{"formula": "InGaO₃", "sg": "R3c, No. 161", "xc": "DFT (PBEsol)", "E_form [eV/atom]": -1.8}
{"formula": "CuCo2Ni3", "sg": "C2/m", "xc": "DFT (PBE)", "remark": "doubtful: it includes the strain energy of another functional's geometry", "E_form [eV/atom]": 0.0}
{"formula": "FeS", "sg": "P6̄2c, No. 190", "xc": "SevenNet-l3i5 (machine-learned potential)", "remark": "doubtful: it includes the strain energy of another functional's geometry", "E_form [eV/atom]": -0.3, "measured": "FeS (troilite, P-62c): formation enthalpy -100 kJ/mol (298.15 K)"}
{"formula": "NbMo₃Se₈", "sg": "Pm, No. 6", "xc": "optB88-vdW", "remark": "doubtful: it includes the strain energy of another functional's geometry", "E_form [eV/atom]": -0.6}